{"compound": "SiO2 on strained Si0.75Ge0.25(001), lattice-matched in-plane to Si", "system": "Si dangling bond (backed by two Si and one Ge, a centre of the Pb family) with B in place of the Si near the interface, distance from interface 1 into the Si0.75Ge0.25: 0.9 Å", "method": "HSE06", "remark": "one site in one model; this method missed its lab check", "isotropic B-11 hyperfine coupling of the atom with the most spin (charge state -1) [MHz]": 64.9}
{"compound": "the reaction ZrHCpCl2* + H* → ZrCpCl2* + H2* on Al-terminated D023-ZrAl3(110)", "method": "rev-vdW-DF2", "Zr-H distance in the transition state (breaking bond) [Å]": 2.87, "H-H distance in the transition state (forming bond) [Å]": 0.98, "magnitude of the transition state's imaginary frequency (rigid slab) [cm-1]": 745, "net Bader charge on the adsorbate in the transition state [e]": -1.01, "zero-point correction to the forward barrier [eV]": -0.09}
{"compound": "α-Al2O3", "space_group": "R-3c", "system": "Ta(i), charge +1, spin 1, about S6 symmetry, nucleus: O with 4 Al at 1.84 to 1.98 Å, 4.29 Å from the atom with the most spin, mean of 6 alike", "method": "r2SCAN on HSE06 geometries", "net spin on the atom (in its Voronoi cell) [electrons]": 0.002}
{"compound": "H2O2 oxidation of the Si-Si bond in SiH3-SiH3, a cluster model of silicon, in water", "system": "one-step oxidation at an etchant concentration of 1 mol/L, without further explicit waters", "method": "ωB97M-V/SMD//B3LYP-D4", "remark": "this method missed its lab check", "electronic energy of the reactant complex relative to the separated reactants [kJ/mol]": -10.2, "electronic energy of the transition state relative to the separated reactants (2 Si-O bonds form, Si-Si breaks and O-O breaks) [kJ/mol]": 116.3, "electronic energy of the product complex relative to the separated reactants [kJ/mol]": -526.5}
{"compound": "clean α-quartz SiO2(0001) terminated with Si–O–Si bridges", "system": "reaction N2H4 → NHNH2* + H* (dissociative adsorption), 1.44 nm² surface cell", "method": "r2SCAN+rVV10", "zero-point correction to the adsorption energy before reaction [eV]": 0.10}
{"compound": "Pt(111)/monoclinic HfO2(010)/Pt(111) stack", "system": "O atom (bonded to 3 Hf at 2.03 to 2.16 Å; 0.5 Å from the defect's centre; 3.7 Å into the monoclinic HfO2(010) from the electrode's outer plane) at an O vacancy (4.1 Å into the monoclinic HfO2(010) from the electrode's outer plane) in a stack", "method": "LAK ΔSCF on r2SCAN geometries", "remark": "atoms' shifts narrowly missed their lab check; one small model of the interface; atoms move off their sites; the defect has rebonded away from its first site", "core-level O 1s binding-energy shift (relative to the same atom without the defect) [eV]": 0.87}
{"compound": "breaking of the Si–O bond (SiF2-O in ring SiF2O(SiH2O)3, cluster model of SiO2) by H3PO4 in aqueous solution", "system": "3 extra explicit H2O, [etchant] = 1 M, associative pathway", "method": "r2SCAN-D4/SMD//B3LYP-D4", "remark": "this method missed its lab check; a structure keeps a stray imaginary mode", "Gibbs energy of the second transition state relative to the separated reactants (H transfer, 25 °C) [kJ/mol]": 47.4}
{"compound": "hexagonal B2 Zr1", "space_group": "P6/mmm", "system": "dissolved Cd, chemical potentials bounded by the elemental phases or spontaneous vacancy formation, competing compounds not considered", "method": "PBEsol on r2SCAN geometries", "remark": "not checked against measurements; may not be converged with the cell's size; this route is in doubt", "equilibrium activation energy of diffusion as an interstitial, from its most stable site (Zr-rich) [eV]": 10.81, "equilibrium activation energy of diffusion as an interstitial, from its most stable site (B-rich) [eV]": 13.02}
{"compound": "yttrium-doped zinc blende AlN, 16.7 at.% on the cation sublattice", "system": "fully relaxed, single Al40Y8N48 SQS", "method": "r2SCAN+rVV10", "remark": "not checked against measurements", "energy relative to the wurtzite phase [meV per formula unit]": 137.8}
{"compound": "bare cubic zinc-blende ZnS(110)", "system": "etch step CCl4(g) → CCl3 (near the surface, with no covalent bond to it) + Cl (on 1 Zn), where the CCl3 is held as a cation (CCl4 breaking its C-Cl bond), surface unit cell of 1.22 nm²", "method": "r2SCAN+rVV10", "remark": "the saddle may be that of another motion", "Cl-C distance at the transition state (a bond that the reaction breaks) [Å]": 3.74, "lower bound on the transition state's imaginary frequency [cm-1]": 28}
{"compound": "step CHCHC* → CHC* + CH* on the θ phase of CuAl2, (101) facet, Al/Cu-terminated", "method": "rev-vdW-DF2", "remark": "this method missed its lab check", "activation barrier from the adsorbed reactant [eV]": 1.50}
{"compound": "oxidative addition reaction PtCl2(CO)2 + GeH4 → PtH(GeH3)Cl2(CO)2 in the gas phase", "method": "transition-state theory with Eckart tunneling on PBE0-D3(BJ)//ωB97X-D3(BJ)", "remark": "the same calculation in ωB97M-V missed its lab check on rates; may be far slower at low pressure", "log10 of the rate constant in cm³ molecule⁻¹ s⁻¹ (100 °C, high-pressure limit)": -24.7, "log10 of the rate constant in cm³ molecule⁻¹ s⁻¹ (200 °C, high-pressure limit)": -22.1, "log10 of the rate constant in cm³ molecule⁻¹ s⁻¹ (300 °C, high-pressure limit)": -20.5, "log10 of the rate constant in cm³ molecule⁻¹ s⁻¹ (400 °C, high-pressure limit)": -19.3}